With HSE, we obtain for TiCo2Al2 (I4/mmm) (at 2 GPa) (remark: doubtful: it relaxed to a cell whose proportions differ from the given one's by over 8%; without LO-TO splitting) a highest-frequency Γ mode without LO–TO splitting of 317 1/cm. Calculations on GeBiTe3 (R-3) ([1-100] axis strained uniaxially by +4.5%) with rVV10 (remark: without LO-TO splitting) yield a highest-frequency Γ mode without LO–TO splitting of 264 1/cm. With PET-OMat-S+D3(BJ) (machine-learned potential), we obtain for Kr (P6_3/mmc) (external pressure of 2 GPa) (remark: without LO-TO splitting) a highest-frequency Γ mode without LO–TO splitting of 79 1/cm. With GGA-PBEsol, we obtain for Ba4SiGeS4Se4 (Pm) ([010] axis strained uniaxially by -1.5%) (remark: without LO-TO splitting) a highest-frequency Γ mode without LO–TO splitting of 516 1/cm. Calculations on Rb2CdF4 (I4/mmm) (-0.8% biaxial strain parallel to (001)) with r2SCAN+D3(BJ)-ATM (remark: without LO-TO splitting) yield a highest-frequency Γ mode without LO–TO splitting of 462 1/cm. Calculations on Hf4CoPd (P4/mmm) with GGA-PBEsol (remark: without LO-TO splitting) yield a highest-frequency Γ mode without LO–TO splitting of 174 1/cm. Calculations on C2F6S (P2_1/m) (external pressure of 4 GPa) with rVV10 (remark: without LO-TO splitting) yield a highest-frequency Γ mode without LO–TO splitting of 1792 1/cm. Calculations on RbNaZn2P2 (P-3m1) with GAM (remark: without LO-TO splitting) yield a highest-frequency Γ mode without LO–TO splitting of 309 1/cm. With PET-OMat-S (machine-learned potential), we obtain for Ti2Mo2C3 (C2/m) ((001)-plane biaxial strain: +2.25%, cell clamped out of plane) (remark: without LO-TO splitting) a highest-frequency Γ mode without LO–TO splitting of 683 1/cm. With PET-MAD-S 1.6 (machine-learned potential), we obtain for Zr2BiSb (R3m) ([0001] axis strained uniaxially by -1.5%) (remark: without LO-TO splitting) a highest-frequency Γ mode without LO–TO splitting of 209 1/cm. With HSE, we obtain for Zr2InN (R3m) (remark: without LO-TO splitting) a highest-frequency Γ mode without LO–TO splitting of 520 1/cm. With PET-OMat-S (machine-learned potential), we obtain for MnGa2Al6 (P-62m) (remark: without LO-TO splitting) a highest-frequency Γ mode without LO–TO splitting of 314 1/cm. With GGA-PBEsol, we obtain for MoPd3 (R-3m) ([1-100]–[11-20] shear strain: +6.75%) (remark: without LO-TO splitting) a highest-frequency Γ mode without LO–TO splitting of 240 1/cm. Calculations on SnO2 (Pbca) (+1.5% biaxial strain in the (001) plane) with r²SCAN (remark: without LO-TO splitting) yield a highest-frequency Γ mode without LO–TO splitting of 712 1/cm. Experiment gives unstrained SnO2 (rutile, P42/mnm) a highest zone-centre phonon of 782 cm⁻¹ (single crystal, B2g). With HSE, we obtain for VZn2Al (P4/mmm) (remark: without LO-TO splitting) a highest-frequency Γ mode without LO–TO splitting of 335 1/cm. With r²SCAN, we obtain for Sr3Ga2SnPb (Imm2) (remark: without LO-TO splitting) a highest-frequency Γ mode without LO–TO splitting of 250 1/cm. Calculations on GeSi11C2 (R3m) (under uniaxial strain of -2.4% in the [0001] direction, other dimensions fixed) with SevenNet-0 (machine-learned potential) (remark: without LO-TO splitting) yield a highest-frequency Γ mode without LO–TO splitting of 701 1/cm. Calculations on Ca2La4Mn2ON (I4/mmm) with HSE (remark: without LO-TO splitting) yield a highest-frequency Γ mode without LO–TO splitting of 337 1/cm. Calculations on YAl2ScO6 (P1) with GGA-PBEsol (remark: without LO-TO splitting) yield a highest-frequency Γ mode without LO–TO splitting of 750 1/cm. With r²SCAN, we obtain for Sc2MgO4 (R3m) (remark: without LO-TO splitting) a highest-frequency Γ mode without LO–TO splitting of 664 1/cm. Calculations on Na4Li2PSb (Amm2) with r²SCAN (remark: without LO-TO splitting) yield a highest-frequency Γ mode without LO–TO splitting of 554 1/cm. Calculations on Ga3AlP2As2 (P3m1) ([1-100] axis strained uniaxially by +2.4%) with GGA-PBEsol (remark: without LO-TO splitting) yield a highest-frequency Γ mode without LO–TO splitting of 412 1/cm. Calculations on Ga2NAs (P3m1) ((11-20)-plane biaxial strain: +1.5%, cell clamped out of plane) with r²SCAN (remark: without LO-TO splitting) yield a highest-frequency Γ mode without LO–TO splitting of 604 1/cm. Calculations on LaIrAs (I4_1md) (+1% biaxial strain parallel to (100)) with PET-MAD-S 1.6 (machine-learned potential) (remark: without LO-TO splitting) yield a highest-frequency Γ mode without LO–TO splitting of 225 1/cm.